First-principles data

HSE06 on r²SCAN geometries run on an extra Sn atom in amorphous AlN, mean over cells' lowest sites (remark: not checked against measurements; a learned potential made the glass; a charge between them is left out, as it didn't stay on the guest) finished: transition level above valence band (+4/+2) = 0.92 eV
DFT-r2SCAN run on Ga9 Lu3 Pd2 in #71, r2SCAN-optimized geometry with lattice parameters a < b < c finished: mean Fermi velocity = 6.45 ×10⁵ m/s
DFT-PBEsol run on samarium-doped Hf0.5Zr0.5O2 in the polar Pca2_1 phase, Sm on 6.25% of cation sites with compensating V_O on 1.56% of O sites, stress-free, single Hf15Zr15Sm2O63 special quasirandom structure, collective polarization reversal through the nonpolar tetragonal intermediate (remark: not checked against measurements; the tetragonal structure is distorted) finished: switching barrier = 49.3 meV per formula unit, energy of the reversed state relative to the start, with the dopants left in place = 23.9 meV per formula unit, spontaneous polarization (half the charge switched along c) = 48.9 μC/cm²
DFT-r2SCAN run on N on O's site in amorphous In-Zn oxide (In:Zn = 1:2), at an O site originally bonded to Zn at 1.95 Å, Zn at 2.03 Å, In at 2.12 Å, In at 2.51 Å (remark: a learned potential made the glass; not checked against measurements, and a related check on crystals missed; a single hole may be bound too weakly; one site in one model; includes a lasting rearrangement of the glass) finished: effective correlation energy U = 0.20 eV
ωB97M-V//ωB97X-D3(BJ) run on gas-phase dissociation Ti(allyl)Cl3⁻ → Ti(allyl)Cl2 + Cl⁻ (remark: not checked against measurements) finished: dissociation energy at 0 K = 2.39 eV
HSE06 ΔSCF on r²SCAN+rVV10 geometries run on hydroxylated α-Al2O3(0001) surface with 15.3 bridging OH groups per nm², surface Al atom (bonded to 5 O; 1.4 Å below the adsorbate-free surface's top heavy atom) beside the adsorbed product of the step O-H* + MoCl5 → O-MoCl4* + HCl, coverage 0.73 × 10¹⁴ cm⁻² (remark: its lab check passed, but had no case like this; its calibration, in a metal, may not carry over; the product may have lower forms) finished: core-level Al 2p3/2 binding energy (from the vacuum level of the adsorbate-free surface, calibrated to one measured line) = 77.78 eV
r²SCAN+rVV10 run on a free-standing (112) film of 8 cation layers cut from tetragonal (P42/nmc) Hf0.5Zr0.5O2, indexed on a 3.6 × 3.6 × 5.2 Å cell, Hf and Zr in alternate planes, with 3 × (O added as a peroxide) on each face per 37 Å² cell (remark: not checked against measurements; it may have no barrier to the lower form; rough, as the bare film leaves this phase; only metastable) finished: energy change from the bare film (per O added as a peroxide, taking up O2, negative if favorable) = 0.386 eV
r²SCAN+rVV10 run on F-covered Ru(0001) (1.0 F atoms per nm² on the terrace), etch step *Ru + *F → RuF(g) (the Ru is an adatom, and takes F from the terrace), A = 1.01 nm² per surface cell (remark: not checked against measurements; the open-shell product is less sure) finished: reaction energy (to the separated products) = 5.11 eV, desorption energy of the gaseous product = 4.99 eV